Calculations on the reaction [C4H9S]* + HfCp(NMe2)3 → NMe2* + [C4H9S]Hf(C5H5)(NMe2)2 (HfCp(NMe2)3 = (cyclopentadienyl)tris(dimethylamido)hafnium) at a full inhibitor layer of butanethiol (bound by BuSH + OH* → C4H9S* + H2O; 3.3 per nm²), less one molecule per cell, on a-HfO$_2$ slab with 6.7 surface OH per nm² (slab cell with a surface area of 1.19 nm²) with HSE06-D3(BJ)//r2SCAN+rVV10 (remark: not checked against measurements; from a constrained structure, not a true saddle; one patch of a glass that a learned potential made; the constraint may raise the top; the products lie above the transition state) yield a saddle-point energy relative to the isolated reactants of 0.47 eV.

With rev-vdW-DF2//r2SCAN+rVV10, we obtain for the reaction Ru(EtCp)2 → C14H17Ru* + H* (by C-H scission; Ru(EtCp)2 = bis(ethylcyclopentadienyl)ruthenium) at a full inhibitor layer of butanethiol (bound by BuSH → C4H9S* + ½ H2; 5.9 per nm²), less one molecule per cell, on clean Mo(110) (slab cell with a surface area of 1.54 nm²) (remark: not checked against measurements; an unconfirmed saddle; the inhibitors move aside, over an unknown barrier) a saddle-point energy relative to the isolated reactants of 1.26 eV, an activation barrier from the adsorbed state of 1.88 eV and a transition-state energy difference between the inhibited and uninhibited surfaces (inhibited − uninhibited, each at its best site) of 3.95 eV.

Calculations on the reaction RuO4 → RuO4* (in which the surface's Si-N bond parts) at a full inhibitor layer of 1,2,4-triazole (bound by triazole + NH2* → C2H2N3* + NH3; 3.4 per nm²) on amorphous Si$_3$N$_4$ surface with 4.3 NH$_2$ nm⁻² and 4.3 NH nm⁻² (slab cell with a surface area of 1.16 nm²) with r2SCAN+rVV10 (remark: not checked against measurements; a structure isn't fully relaxed; from a constrained structure, not a true saddle; its edge-sharing tetrahedra may be unusually reactive; one patch of a glass that a learned potential made; the slab has a lower form) yield a saddle-point energy relative to the isolated reactants of 2.59 eV, an activation barrier from the adsorbed state of 3.27 eV and a transition-state energy difference between the inhibited and uninhibited surfaces (inhibited − uninhibited, each at its best site) of 2.19 eV.

Calculations on the reaction Al-N + NH3 → Al-NH2 + H-N of one molecule with one Al-N bond in amorphous AlN (at one 1.84 Å bond picked as typical, with the attacked Al bonded to 4 N, and the leaving N to 4 Al at angles of 85°, 126° and 129° to the bond) with PBE0-D3(BJ) on r2SCAN+rVV10 geometries (remark: barely checked against measurements; a learned potential made the glass; other bonds change too; probably about 0.2 eV too low, to judge by coupled cluster on molecules; the search is unsure in glasses with a metal; the attacked bond doesn't fully break; includes a lasting rearrangement of the glass) yield a ΔE‡ (relative to the separated gas molecule and glass) of 2.64 eV.

Calculations on the reaction O-H* + HfCl4 → O-HfCl3* + HCl on NH$_2$/OH/NH-terminated amorphous Si$_2$N$_2$O (1.7, 3.4 and 3.4 groups/nm², respectively) (slab cell with a surface area of 1.18 nm²) with ωB97M-V//r2SCAN+rVV10 (remark: r2SCAN+rVV10 missed its lab check on barriers; its edge-sharing tetrahedra may be unusually reactive; one patch of a glass that a learned potential made; the saddle may be that of another motion; the slab has a lower form) yield a saddle-point energy relative to the isolated reactants of -0.91 eV.

Calculations on the reaction Cl* + Si2H6 → H* + SiH2(SiH3)Cl on Si(100)-(2×1), with one Cl on each dimer atom (1.18 nm² cell) with rev-vdW-DF2//r2SCAN+rVV10 (remark: r2SCAN+rVV10 missed its lab check on barriers) yield a saddle-point energy relative to the isolated reactants of 1.23 eV.

Calculations on the reaction O-H* + HfCpCl3 → O-Hf(C5H5)Cl2* + HCl (HfCpCl3 = trichloro(cyclopentadienyl)hafnium) on amorphous Ta2O5 with 4.7 OH per nm² (1.27 nm² cell) with HSE06-D3(BJ)//r2SCAN+rVV10 (remark: r2SCAN+rVV10 missed its lab check on barriers; one patch of a glass that a learned potential made; other bonds change too; the slab has a lower form) yield a saddle-point energy relative to the isolated reactants of -1.27 eV.

With HSE06-D3(BJ)//r2SCAN+rVV10, we obtain for the reaction HCOOH → O2CH* + H* (by O-H scission) on a-Al$_2$O$_3$ slab with 7.2 surface OH per nm² (slab cell with a surface area of 1.11 nm²) (remark: r2SCAN+rVV10 missed its lab check on barriers; one patch of a glass that a learned potential made; the slab has a lower form) a saddle-point energy relative to the isolated reactants of -0.97 eV.

Calculations on the reaction Ru(tmm)(CO)3 → Ru(tmm)(CO)2* + CO* (Ru(tmm)(CO)3 = tricarbonyl(trimethylenemethane)ruthenium) at a full inhibitor layer of pyridine (bound by pyridine → C5H4N* + H*; 3.8 per nm²) on pristine C54-TiSi$_2$(001) (slab cell with a surface area of 1.57 nm²) with r2SCAN+rVV10 (remark: not checked against measurements; from a constrained structure, not a true saddle; the slab has a lower form; the top may be a constrained point on the way into the layer) yield a saddle-point energy relative to the isolated reactants of 1.75 eV and a transition-state energy difference between the inhibited and uninhibited surfaces (inhibited − uninhibited, each at its best site) of 4.14 eV.

With r2SCAN+rVV10, we obtain for the reaction O-H* + AlEt3 → O-AlEt2* + C2H6 (AlEt3 = triethylaluminium) at a full inhibitor layer of (dimethylamino)trimethylsilane (bound by SiMe3(NMe2) + H* → SiC3H9* + C2H7N; 2.8 per nm²), less one molecule per cell, on a-SiO$_2$ slab with 4.1 surface OH per nm² (slab cell with a surface area of 1.45 nm²) (remark: not checked against measurements; one patch of a glass that a learned potential made; the slab has a lower form) a saddle-point energy relative to the isolated reactants of -0.43 eV, an activation barrier from the adsorbed state of 0.65 eV, a transition-state energy difference between the inhibited and uninhibited surfaces (inhibited − uninhibited, each at its best site) of 0.59 eV, a reaction energy from the separated reactants to the adsorbed products of -2.89 eV and a net reaction energy with reactants and products at infinite separation of -2.59 eV.

With r2SCAN+rVV10, we obtain for the reaction [C6H6N]* + Ru(PhEt)(Et-chd) → [C6H6N]Ru(PhEt)* + Et-chd (Ru(PhEt)(Et-chd) = (1-ethyl-1,4-cyclohexadiene)(ethylbenzene)ruthenium) at a full inhibitor layer of aniline (bound by aniline → C6H6N* + ½ H2; 1.9 per nm²), less one molecule per cell, on clean Ru(0001) (slab cell with a surface area of 1.57 nm²) (remark: not checked against measurements; from a constrained structure, not a true saddle) a saddle-point energy relative to the isolated reactants of 0.49 eV and an activation barrier from the adsorbed state of 3.53 eV.

With r2SCAN+rVV10, we obtain for the reaction [C4H9N]H* + HfCl4 → [C4H9N]HfCl3* + HCl at a full inhibitor layer of butylamine (bound by BuNH2 → C4H10N* + ½ H2; 6.1 per nm²) on clean W(110) (slab cell with a surface area of 1.48 nm²) (remark: not checked against measurements; from a constrained structure, not a true saddle) a saddle-point energy relative to the isolated reactants of 3.92 eV and an activation barrier from the adsorbed state of 4.26 eV.

With rev-vdW-DF2//r2SCAN+rVV10, we obtain for the reaction Hf(MeCp)2Me(OMe) → Hf(MeCp)2(OMe)* + Me* (Hf(MeCp)2Me(OMe) = methoxo(methyl)bis(methylcyclopentadienyl)hafnium) at a full inhibitor layer of butylphosphonic acid (bound by BuPO3H2 → PC4H10O3* + ½ H2; 5.4 per nm²) on clean Cu(111) (slab cell with a surface area of 1.48 nm²) (remark: not checked against measurements; a surface atom is drawn up, over an unknown barrier; from a constrained structure, not a true saddle; the inhibitors move aside, over an unknown barrier; the top may be a constrained point on the way into the layer) a saddle-point energy relative to the isolated reactants of 2.53 eV and a transition-state energy difference between the inhibited and uninhibited surfaces (inhibited − uninhibited, each at its best site) of 2.81 eV.

With r2SCAN+rVV10, we obtain for the reaction Si-N + H2O → Si-OH + H-N of one molecule with one Si-N bond in a-SiCN:H with 21 at.% H (modeled as Si$_{46}$N$_{32}$C$_{26}$H$_{28}$) (search over bonds of this kind, lowest result) (remark: barely checked against measurements; the glass is a bond-switching model; this glass's gap and easiest reactions may be those of defects; probably about 0.2 eV too low, to judge by coupled cluster on molecules) a ΔE‡ (relative to the separated gas molecule and glass) of -0.02 eV.

Calculations on the reaction O-H* + HfCp(OMe)3 → O-Hf(C5H5)(OMe)2* + MeOH (HfCp(OMe)3 = (cyclopentadienyl)trimethoxohafnium) on amorphous MoO$_3$ with 4.1 OH/nm² (model of the native oxide on Mo) (slab cell with a surface area of 1.46 nm²) with r2SCAN+rVV10 (remark: this method missed its lab check on barriers; from a constrained structure, not a true saddle; one patch of a glass that a learned potential made) yield a saddle-point energy relative to the isolated reactants of -1.05 eV.

Calculations on the reaction O-H* + butanal → O-(butanal·H)* on monoclinic ZrO$_2$($\bar{1}$11), hydroxylated (4.5 bridging OH per nm²) (slab cell with a surface area of 1.33 nm²) with ωB97M-V//r2SCAN+rVV10 (remark: r2SCAN+rVV10 missed its lab check on barriers) yield a saddle-point energy relative to the isolated reactants of -0.48 eV.